Relaxed structures from a DFT study of N on S's site at the S core of the 30° Shockley partial in ZnS (F-43m)

They can include metastable forms and reference structures, such as a clean host or a free molecule. Learned potentials proposed many of the starting structures, and made any amorphous part.

The defect in the dipole's cell (NS287Zn288, charge +3), relaxed in r2SCAN:
576
Lattice="20.4859 -18.6917 0.9476 19.2474 18.6917 -1.1336 0 0 15.2456" pbc="T T T"
Zn 12.672 9.686 -0.462
Zn 25.913 9.798 -0.532
S 12.695 12.035 -0.463
S 25.93 12.111 -0.489
S 21.551 5.831 -0.364
Zn 17.103 6.571 -0.362
Zn 23.734 6.645 -0.426
S 17.093 8.906 -0.4
S 23.724 8.967 -0.446
Zn 19.298 9.701 -0.397
S 19.314 12.035 -0.381
Zn 14.915 12.8 -0.391
Zn 21.516 12.83 -0.411
Zn 21.615 3.507 -0.278
S 21.567 15.164 -0.35
Zn 17.19 15.932 -0.306
S 24.021 -0.404 -0.069
Zn 19.62 0.382 -0.093
Zn 26.154 0.441 -0.105
S 22.008 -3.508 0.103
Zn 17.576 -2.749 0.105
Zn 24.206 -2.742 0.117
S 15.39 -3.538 0.181
S 28.755 -3.445 0.217
Zn 13.056 0.365 0.169
Zn 15.444 -5.873 0.26
Zn 28.741 -5.827 0.305
S 13.253 -6.641 0.358
Zn 30.997 -2.774 0.537
Zn 8.807 -5.52 0.569
N 8.824 -3.565 0.61
S 35.452 -3.547 0.624
Zn 10.674 -3.058 0.57
Zn 4.526 -2.75 0.726
S 4.631 -0.398 0.809
S 31.184 -0.398 0.806
S 37.791 -0.417 0.755
Zn 35.618 0.379 0.801
Zn 2.45 0.398 0.884
Zn 8.871 0.453 0.859
S 35.755 2.709 0.981
S 9.291 2.724 1.141
Zn 4.836 3.506 1.056
Zn 31.469 3.611 1.111
S 31.44 5.91 1.18
Zn 7.107 6.612 1.212
S 10.957 -0.605 1.258
Zn 29.259 0.632 1.321
S 29.254 2.877 1.346
Zn 11.548 3.419 1.448
S 11.556 5.763 1.408
Zn 27.012 6.689 1.351
S 27 8.995 1.363
Zn 24.795 12.853 1.403
S 18.235 5.817 1.55
S 24.844 5.856 1.477
Zn 13.771 6.558 1.494
Zn 20.434 6.606 1.538
S 13.777 8.9 1.451
S 20.409 8.932 1.507
Zn 15.989 9.684 1.502
Zn 22.605 9.728 1.462
S 16.012 12.025 1.514
S 22.606 12.053 1.488
Zn 18.223 12.814 1.529
S 16.117 2.697 1.609
S 22.725 2.712 1.638
Zn 18.317 3.494 1.634
Zn 24.881 3.541 1.555
S 18.28 15.153 1.592
Zn 20.492 15.952 1.567
S 20.712 -0.405 1.84
S 27.327 -0.384 1.827
Zn 16.431 0.392 1.841
Zn 22.888 0.39 1.817
S 14.29 -0.464 1.936
S 23.104 -15.959 2.005
S 18.677 -3.512 2.024
S 25.361 -3.489 2.039
Zn 20.873 -2.738 1.993
Zn 18.714 -15.183 2.054
S 18.767 -12.851 2.127
S 25.382 -12.847 2.093
Zn 20.972 -12.064 2.094
S 20.992 -9.727 2.121
Zn 23.196 -8.951 2.12
S 23.192 -6.608 2.092
Zn 18.749 -5.849 2.102
Zn 25.395 -5.842 2.124
Zn 14.292 -2.807 2.088
Zn 27.572 -2.751 2.086
Zn 14.403 -12.03 2.215
S 27.624 -9.733 2.175
Zn 16.582 -8.951 2.176
S 16.549 -6.618 2.171
S 29.854 -6.613 2.228
Zn 7.909 -2.92 2.206
S 14.377 -9.711 2.262
Zn 29.838 -8.975 2.275
Zn 12.144 -5.994 2.303
S 12.154 -3.687 2.256
Zn 9.941 -8.91 2.372
S 9.915 -6.598 2.393
Zn 32.079 -5.881 2.386
S 32.118 -3.521 2.446
Zn 34.36 -2.772 2.532
S 5.636 -3.521 2.596
S 7.761 -0.486 2.637
S 34.492 -0.424 2.694
Zn 5.644 0.402 2.75
Zn 32.36 0.43 2.735
Zn 38.91 0.383 2.664
S 1.366 -0.398 2.799
Zn 34.7 3.522 2.895
S 5.931 2.728 2.973
S 32.484 2.741 2.999
Zn 8.151 3.508 3.033
S 8.215 5.834 3.133
Zn 30.339 6.693 3.098
S 28.136 5.931 3.246
S 10.459 8.917 3.249
Zn 28.116 3.643 3.263
Zn 10.441 6.566 3.296
Zn 12.673 9.685 3.349
Zn 25.893 9.76 3.278
S 12.696 12.035 3.349
S 25.893 12.076 3.31
S 11.055 -0.579 3.373
S 12.772 2.664 3.391
S 14.907 5.803 3.411
S 21.544 5.826 3.448
Zn 17.117 6.587 3.449
Zn 23.728 6.632 3.386
S 17.099 8.918 3.412
S 23.707 8.953 3.366
Zn 19.304 9.707 3.414
S 19.318 12.041 3.432
Zn 14.916 12.8 3.42
Zn 21.519 12.837 3.398
S 26.003 2.746 3.465
Zn 14.982 3.48 3.489
Zn 21.61 3.502 3.536
S 21.589 15.17 3.457
Zn 17.189 15.933 3.503
S 19.426 2.704 3.558
S 24.02 -0.405 3.735
Zn 19.617 0.381 3.747
Zn 26.153 0.44 3.702
S 17.432 -0.41 3.794
Zn 13.172 0.398 3.76
Zn 22.006 -15.178 3.918
S 22.007 -3.508 3.906
Zn 17.571 -2.744 3.927
Zn 24.204 -2.742 3.926
S 19.797 -15.973 3.951
S 22.069 -12.842 3.994
Zn 17.682 -12.064 4.039
Zn 24.278 -12.065 4.002
S 24.308 -9.721 4.027
Zn 19.886 -8.955 4.027
S 19.866 -6.619 4.005
S 26.528 -6.593 4.041
Zn 22.066 -5.848 3.99
S 15.375 -3.523 4.026
S 28.755 -3.445 4.03
S 15.476 -12.846 4.105
S 17.684 -9.733 4.072
Zn 26.515 -8.947 4.073
Zn 15.443 -5.861 4.084
Zn 28.741 -5.827 4.116
Zn 11.027 -2.928 4.105
Zn 13.275 -8.959 4.19
S 13.251 -6.633 4.232
S 11.062 -9.686 4.27
Zn 8.847 -5.861 4.331
S 8.828 -3.529 4.326
Zn 30.997 -2.773 4.35
S 35.452 -3.547 4.435
Zn 8.915 0.41 4.411
Zn 4.556 -2.738 4.508
S 31.186 -0.397 4.62
S 37.791 -0.416 4.559
Zn 35.618 0.382 4.609
S 4.635 -0.395 4.678
Zn 2.448 0.397 4.726
S 35.753 2.713 4.791
S 9.326 2.657 4.92
Zn 4.824 3.513 4.879
Zn 31.466 3.607 4.921
S 31.437 5.906 4.988
Zn 7.101 6.623 5.031
Zn 29.256 0.628 5.122
S 29.251 2.874 5.156
Zn 11.57 3.393 5.235
S 11.559 5.743 5.219
Zn 27.016 6.689 5.163
S 27.009 8.998 5.174
Zn 24.807 12.85 5.225
S 24.847 5.856 5.288
Zn 13.77 6.553 5.305
S 13.775 8.896 5.264
S 20.406 8.93 5.32
Zn 15.987 9.683 5.314
Zn 22.6 9.729 5.275
S 16.01 12.024 5.326
S 22.612 12.059 5.299
Zn 18.22 12.812 5.34
S 16.091 2.688 5.426
S 22.73 2.713 5.448
Zn 24.885 3.541 5.366
S 18.228 5.806 5.363
Zn 20.427 6.601 5.351
S 18.278 15.15 5.4
Zn 20.488 15.946 5.369
Zn 18.301 3.478 5.451
S 27.323 -0.385 5.637
Zn 22.906 0.392 5.628
S 20.738 -0.411 5.65
Zn 16.274 0.371 5.665
S 23.099 -15.959 5.823
S 18.691 -3.52 5.83
Zn 20.884 -2.744 5.804
S 14.035 -0.414 5.774
Zn 18.714 -15.181 5.863
S 18.765 -12.848 5.938
S 25.378 -12.842 5.912
Zn 20.971 -12.062 5.903
S 20.989 -9.725 5.932
Zn 23.194 -8.95 5.929
S 23.188 -6.607 5.903
Zn 18.759 -5.855 5.911
Zn 25.393 -5.843 5.935
S 25.357 -3.49 5.85
Zn 14.268 -2.753 5.921
Zn 27.569 -2.751 5.897
Zn 14.407 -12.053 6.025
S 27.623 -9.725 5.989
Zn 16.59 -8.96 5.985
S 16.563 -6.63 5.976
S 29.855 -6.61 6.04
S 14.391 -9.737 6.07
Zn 29.838 -8.972 6.088
Zn 12.121 -5.827 6.121
S 12.05 -3.446 6.13
Zn 9.963 -8.932 6.196
S 9.938 -6.606 6.245
Zn 32.081 -5.879 6.197
S 32.121 -3.52 6.258
Zn 7.815 -2.759 6.293
Zn 34.363 -2.77 6.344
S 5.614 -3.506 6.426
S 8.053 -0.407 6.442
S 34.496 -0.422 6.506
Zn 32.363 0.433 6.548
Zn 38.89 0.385 6.475
S 1.337 -0.404 6.611
Zn 5.799 0.387 6.55
Zn 34.7 3.523 6.71
S 5.958 2.719 6.775
S 32.483 2.745 6.812
Zn 8.177 3.485 6.82
S 8.223 5.819 6.932
Zn 30.341 6.678 6.912
Zn 28.114 3.638 7.075
S 28.134 5.927 7.058
Zn 10.443 6.565 7.101
S 10.459 8.916 7.058
Zn 25.891 9.745 7.09
S 25.882 12.065 7.13
S 12.716 2.619 7.232
S 14.892 5.78 7.225
Zn 23.727 6.629 7.197
S 17.093 8.909 7.223
S 23.704 8.949 7.177
Zn 12.673 9.686 7.161
Zn 19.297 9.702 7.226
S 12.697 12.035 7.16
S 19.314 12.036 7.242
Zn 14.917 12.801 7.232
Zn 21.515 12.831 7.211
S 26.001 2.743 7.278
Zn 14.95 3.451 7.31
Zn 21.613 3.501 7.345
S 21.544 5.825 7.259
Zn 17.105 6.574 7.26
S 21.567 15.166 7.27
Zn 17.196 15.932 7.316
S 19.43 2.703 7.366
S 17.439 -0.417 7.547
Zn 19.622 0.38 7.531
Zn 26.153 0.438 7.517
S 24.02 -0.406 7.553
Zn 21.998 -15.174 7.73
S 22.004 -3.508 7.724
Zn 17.584 -2.748 7.727
Zn 24.203 -2.743 7.739
S 19.792 -15.972 7.762
S 22.066 -12.839 7.805
Zn 24.272 -12.056 7.814
S 24.307 -9.715 7.838
Zn 19.884 -8.955 7.841
S 19.863 -6.617 7.823
Zn 22.065 -5.849 7.805
S 15.394 -3.536 7.803
S 28.755 -3.444 7.84
Zn 13.118 0.398 7.78
S 15.475 -12.844 7.925
Zn 17.681 -12.062 7.853
S 17.681 -9.73 7.89
Zn 26.515 -8.944 7.888
S 26.528 -6.591 7.852
Zn 15.454 -5.873 7.882
Zn 28.741 -5.826 7.928
Zn 13.28 -8.972 7.974
S 13.258 -6.646 7.979
S 11.068 -9.702 8.091
Zn 8.829 -5.884 8.174
S 8.808 -3.55 8.245
S 35.457 -3.546 8.246
Zn 11.003 -2.916 8.157
Zn 30.997 -2.774 8.16
Zn 4.514 -2.727 8.342
S 4.639 -0.386 8.431
S 31.184 -0.397 8.429
S 37.794 -0.418 8.378
Zn 35.621 0.379 8.424
Zn 2.446 0.4 8.507
Zn 8.866 0.434 8.465
S 35.755 2.709 8.603
Zn 4.828 3.518 8.677
Zn 31.468 3.612 8.736
S 9.287 2.707 8.759
S 31.437 5.912 8.808
Zn 7.109 6.61 8.835
S 10.98 -0.571 8.88
Zn 29.259 0.632 8.944
S 29.253 2.878 8.97
S 11.554 5.758 9.031
Zn 27.011 6.679 8.977
S 26.999 8.987 8.989
Zn 11.546 3.413 9.075
S 24.842 5.851 9.101
Zn 13.769 6.556 9.118
S 13.776 8.899 9.074
S 20.404 8.93 9.131
Zn 15.988 9.684 9.126
Zn 22.599 9.723 9.09
S 16.013 12.025 9.138
S 22.6 12.05 9.113
Zn 24.792 12.833 9.053
S 16.116 2.697 9.232
Zn 24.88 3.536 9.179
S 18.233 5.816 9.173
Zn 20.432 6.604 9.163
Zn 18.223 12.814 9.153
S 18.285 15.153 9.216
Zn 20.498 15.952 9.198
S 22.724 2.71 9.261
Zn 18.317 3.494 9.258
S 27.326 -0.384 9.45
Zn 22.887 0.388 9.441
S 20.711 -0.406 9.465
Zn 16.44 0.395 9.47
S 23.102 -15.958 9.628
Zn 20.873 -2.738 9.618
S 14.296 -0.462 9.565
Zn 18.715 -15.183 9.677
S 18.767 -12.851 9.749
S 25.38 -12.839 9.715
Zn 20.971 -12.063 9.717
S 20.991 -9.727 9.743
Zn 23.195 -8.951 9.743
S 23.19 -6.608 9.714
Zn 18.749 -5.848 9.726
Zn 25.394 -5.842 9.747
S 18.675 -3.511 9.651
S 25.36 -3.489 9.662
Zn 14.345 -2.805 9.738
Zn 27.571 -2.751 9.709
Zn 14.402 -12.03 9.84
S 27.625 -9.734 9.798
Zn 16.58 -8.949 9.801
S 16.547 -6.616 9.798
S 14.374 -9.709 9.889
Zn 29.838 -8.976 9.899
S 29.854 -6.613 9.851
Zn 12.168 -6.012 9.93
S 12.207 -3.698 9.932
Zn 9.953 -8.958 10.019
Zn 32.08 -5.881 10.009
S 9.94 -6.64 10.064
S 32.119 -3.522 10.068
S 5.559 -3.529 10.248
Zn 7.738 -2.769 10.201
Zn 34.362 -2.772 10.154
S 7.751 -0.415 10.295
S 34.493 -0.424 10.316
Zn 38.913 0.381 10.288
S 1.371 -0.397 10.426
Zn 5.606 0.432 10.389
Zn 32.361 0.43 10.357
Zn 34.7 3.522 10.517
S 5.922 2.745 10.596
S 32.484 2.741 10.622
Zn 8.153 3.498 10.657
Zn 30.339 6.693 10.733
S 8.215 5.827 10.755
Zn 28.116 3.643 10.889
S 28.136 5.932 10.873
Zn 10.441 6.562 10.92
S 10.458 8.914 10.872
Zn 25.894 9.76 10.908
S 25.894 12.077 10.944
S 11.052 -0.595 10.998
S 12.767 2.656 11.016
S 14.905 5.799 11.035
Zn 23.728 6.632 11.011
S 17.098 8.917 11.036
S 23.708 8.953 10.989
Zn 12.672 9.683 10.973
Zn 19.303 9.706 11.04
S 12.696 12.033 10.972
Zn 14.916 12.799 11.043
Zn 21.519 12.835 11.031
S 26.003 2.746 11.089
Zn 14.978 3.476 11.114
S 21.544 5.826 11.072
Zn 17.115 6.585 11.074
S 19.318 12.04 11.056
S 21.583 15.169 11.097
Zn 17.19 15.932 11.125
S 19.426 2.704 11.182
Zn 21.61 3.502 11.16
Zn 26.153 0.441 11.326
S 17.431 -0.41 11.424
S 24.021 -0.405 11.359
Zn 13.168 0.39 11.394
Zn 19.617 0.382 11.372
Zn 22.006 -15.178 11.543
S 22.007 -3.509 11.53
Zn 24.204 -2.742 11.549
S 19.798 -15.974 11.574
S 22.069 -12.842 11.617
Zn 24.278 -12.064 11.627
S 24.308 -9.721 11.65
Zn 19.886 -8.955 11.649
S 19.866 -6.619 11.628
Zn 22.066 -5.848 11.613
Zn 17.578 -2.742 11.563
S 15.476 -12.846 11.728
Zn 17.682 -12.064 11.662
S 17.684 -9.733 11.694
Zn 26.515 -8.947 11.695
S 26.528 -6.593 11.663
Zn 15.444 -5.86 11.716
Zn 28.741 -5.827 11.738
S 15.384 -3.521 11.681
S 28.755 -3.445 11.652
Zn 13.275 -8.957 11.822
Zn 11.03 -2.946 11.769
S 11.063 -9.686 11.924
S 13.252 -6.632 11.87
Zn 8.848 -5.858 11.996
Zn 30.997 -2.774 11.971
S 8.833 -3.526 12.082
S 35.452 -3.548 12.057
Zn 8.903 0.406 12.117
Zn 4.547 -2.736 12.203
S 31.186 -0.398 12.242
S 37.791 -0.417 12.181
Zn 35.619 0.382 12.231
S 4.636 -0.394 12.317
Zn 2.448 0.397 12.359
S 35.754 2.712 12.414
Zn 4.823 3.513 12.516
Zn 31.468 3.605 12.546
S 9.325 2.658 12.551
S 31.441 5.903 12.617
Zn 29.256 0.628 12.743
Zn 7.101 6.622 12.653
S 29.252 2.874 12.78
S 11.558 5.74 12.842
Zn 27.018 6.701 12.789
S 27.012 9.008 12.801
Zn 11.573 3.388 12.869
S 24.85 5.861 12.912
Zn 13.769 6.55 12.93
S 13.774 8.894 12.887
S 20.41 8.931 12.944
Zn 15.985 9.681 12.939
Zn 22.606 9.732 12.903
S 16.009 12.022 12.949
S 22.618 12.06 12.924
Zn 24.812 12.865 12.877
S 16.087 2.684 13.049
Zn 24.886 3.546 12.99
S 18.228 5.805 12.986
Zn 20.427 6.602 12.976
Zn 18.218 12.81 12.964
S 18.271 15.148 13.026
Zn 20.48 15.945 13.004
S 22.731 2.715 13.071
Zn 18.297 3.476 13.074
S 20.74 -0.41 13.274
S 27.324 -0.384 13.261
Zn 16.259 0.365 13.294
Zn 22.908 0.394 13.252
S 23.098 -15.959 13.448
Zn 20.888 -2.742 13.429
S 14.022 -0.417 13.406
Zn 18.715 -15.181 13.485
S 25.378 -12.842 13.537
Zn 20.971 -12.062 13.526
S 23.189 -6.607 13.526
Zn 18.76 -5.856 13.536
S 18.698 -3.521 13.46
S 25.358 -3.49 13.473
Zn 27.569 -2.751 13.52
S 18.766 -12.849 13.56
Zn 14.408 -12.052 13.649
S 20.99 -9.725 13.554
S 27.623 -9.727 13.611
Zn 16.592 -8.96 13.609
Zn 23.194 -8.951 13.552
S 16.566 -6.632 13.604
Zn 25.393 -5.843 13.558
Zn 14.222 -2.762 13.566
S 14.394 -9.738 13.697
Zn 29.838 -8.972 13.71
S 29.855 -6.611 13.662
Zn 9.954 -8.878 13.844
Zn 32.08 -5.88 13.82
Zn 12.097 -5.805 13.753
S 12.007 -3.435 13.805
S 9.918 -6.561 13.919
S 32.12 -3.521 13.88
Zn 34.362 -2.771 13.965
S 5.663 -3.501 14.077
S 8.07 -0.455 14.114
S 34.496 -0.423 14.127
Zn 38.887 0.386 14.099
S 1.332 -0.405 14.237
Zn 5.83 0.358 14.195
Zn 32.363 0.43 14.17
Zn 7.957 -2.888 14.259
Zn 34.701 3.522 14.332
S 5.964 2.705 14.4
S 32.485 2.742 14.435
Zn 8.175 3.488 14.451
Zn 30.339 6.688 14.534
S 8.222 5.823 14.554
Zn 28.115 3.642 14.698
S 28.136 5.931 14.681
Zn 10.443 6.565 14.724
S 10.459 8.917 14.681
S 14.891 5.774 14.848
S 12.711 2.606 14.857
S 26.003 2.746 14.9
Zn 14.941 3.442 14.934
S 19.432 2.705 14.988
S 17.438 -0.417 15.169
S 19.791 -15.971 15.385
Zn 21.998 -15.175 15.357
S 22.066 -12.839 15.429
Zn 24.273 -12.058 15.441
S 19.866 -6.619 15.446
Zn 22.067 -5.848 15.428
S 15.477 -12.846 15.548
Zn 17.683 -12.063 15.476
S 17.684 -9.732 15.513
S 24.307 -9.717 15.461
Zn 19.886 -8.955 15.464
Zn 26.515 -8.945 15.509
S 26.528 -6.591 15.474
Zn 13.278 -8.961 15.596
S 11.069 -9.694 15.714
